Simulation summary

Cu<sub>2</sub>BeCl<sub>4</sub> (I-42m, tetragonal) / the study of doping limits (r2SCAN, against HSE06's band edges) / n-type doping limit below the conduction-band bottom: 2.95 eV / p-type doping limit above the valence-band top: -0.18 eV
Al2TeSe4 (I4/m) / the study of doping limits (r2SCAN+rVV10, against HSE06's band edges) / n-type doping limit below the conduction-band bottom: 0.90 eV / p-type doping limit above the valence-band top: 0.07 eV